First-principles data

At the harmonic transition-state theory on RPBE//rev-vdW-DF2 level, the reaction Ir(CH2CHCHCH2)(Cp)* → Ir(CH2CHCCH2)(Cp)* + H* on Ir(111) shows a log10 of the site-normalized backward rate constant in s⁻¹ at unit coverages, 300 °C of -9.1 and a log10 of the reactive sticking coefficient at 300 °C of -10.1.

At the binary-encounter-Bethe (BEB) theory on Hartree-Fock orbitals with an ωB97M-V threshold level, gaseous RhF4 (name: rhodium tetrafluoride) (remark: not checked against measurements; Hartree-Fock's electronic state may differ from DFT's) shows a maximum total electron-impact ionization cross section of 7.16 Å² and an electron impact energy at maximum σ_ion of 126 eV.

According to transition-state theory on HSE06-D3(BJ)//r2SCAN+rVV10, the reaction O-H* + MoO2Cl2 → O-MoO2Cl* + HCl at a full inhibitor layer of aniline (bound by aniline + OH* → C6H6N* + H2O; 4.2 per nm²) on OH-terminated amorphous HfO2 (6.7 OH nm⁻²) (1.19 nm² cell, gas at 10 Pa) (remark: not checked against measurements; an unconfirmed saddle; one patch of a glass that a learned potential made; with estimated vibrations) has a log10(net TOF / s⁻¹) at 250 °C, without competing reactions of -4.0, a log10(net TOF / s⁻¹) at 400 °C, without competing reactions of -3.5 and a log10(net TOF / s⁻¹) at 550 °C, without competing reactions of -3.2.

At the PBE0-D3(BJ)//ωB97X-D3(BJ) level, the gas-phase dissociative electron attachment e⁻ + ZrHF2 → ZrHF + F⁻ (remark: not checked against measurements) shows a thermochemical threshold at 0 K of 3.54 eV.